formula  space group  system  functional  remark  magnetization M [μB/atom]
CeTiGe  I4/mmm  -  HSE06  -  1.01
ScInCrF6  C2  -  r2SCAN  -  0.44
Cr2AgS4  C2/m  (001) facet, thickness t = 10.5 Å  LDA  -  0.43
Co3PtNi2  I41/amd  (001) surface, 5.3 Å film  LDA+SOC  doubtful  1.19
Y2NiF8  C2/m  (001) surface, 8.6 Å film  HSEsol  -  0.18
Hf2MnIr  P4/mmm  (110) facet, thickness t = 6.7 Å  HSE06  -  0.76
MnCoPtGa  F-43m  -  LDA  -  1.23
CeRuAsO  P4/nmm  -  PBEsol  -  0.16
CaCu4Zn4  -  (101) film, about 11 Å thick (on the ordered crystal's own axes), with Mn for the outermost Cu  r2SCAN  -  0.34
FeNi6  R-3  -  r2SCAN  -  1.04
Mn3Sn  P63/mmc  -  r2SCAN  -  2.07
CrIr5  P-62m  (10-10) facet, thickness t = 4.1 Å  r2SCAN  -  0.50
ScHfCoZn  P4mm  (110) facet, thickness t = 6.7 Å  PBEsol  -  0.00
MoCo3Ni4  I4/mmm  (100) facet, thickness t = 6.9 Å  r2SCAN  -  0.96
MnS2  P63mc  two-dimensional structure, 4L  LDA  -  0.88
GdP  Fm-3m  (001) surface, 11.3 Å film  LDA (VWN)  -  3.50
CoPd3  P4/mmm  (110) facet, thickness t = 7.6 Å  LDA  -  0.74
GdPd2Si  Pnma  (100) surface, 11.0 Å film  HISS  -  1.84
Cs4RhO4  I4/m  (100) facet, thickness t = 4.3 Å  r2SCAN+D3(BJ)  not the ground state  0.33
MoMnGaC  P-3m1  (11-20) facet, thickness t = 4.4 Å  r2SCAN  -  0.72
MnPt2Cu6  C2/m  -  HSEsol  not the ground state  0.50
Ru2CoCuAl4  -  (110)-cut slab, thickness ~8 Å, Ni replacing the outermost Al atoms  HSE06  -  0.69
Ni7Al  I4/mmm  (100) facet, thickness t = 8.7 Å  PBEsol  -  0.39
YMn2PN  Cmcm  (100) surface, 7.1 Å film  HSE06  -  1.56